WAg2Ni in Pmmm | hybrid DFT (HSE06) | atomic volume 15.1 A^3/atom
CaAg2Zn2 in I4/mmm, no. 139 | DFT (PBEsol) | atomic volume 19.4 A^3/atom